First-principles data

orthorhombic Hf2NbRh6Zn3 (Immm, #71) by WC (remark: doubtful: it includes the strain energy of another functional's geometry) -> energy of mixing from HfRh2Zn and NbRh2Zn in the Fm-3m structure -3.890 meV/atom